Computed values

Compound; System; Functional; Remark; Decadic logarithm of the forward rate coefficient in s⁻¹ at 200 °C; Decadic logarithm of the forward rate coefficient in s⁻¹ at 300 °C; Decadic logarithm of the forward rate coefficient in s⁻¹ at 400 °C; log₁₀ of the surface reaction probability per collision from the gas phase at 300 °C
Mo(N(CH3)2)4* → Mo(N(CH3)2)3* + N(CH3)2* on Zn-precovered Mo(110) (14.3 Zn nm⁻²); cell cross-section 1.75 nm^2; harmonic transition-state theory on optB88-vdW//rev-vdW-DF2; "the same calculation in rev-vdW-DF2 missed its lab check on clean surfaces' barriers; DFT didn't follow the whole path; may be too fast, as any rise to the separated fragments isn't counted"; -0.2; 1.3; 2.5; -6.9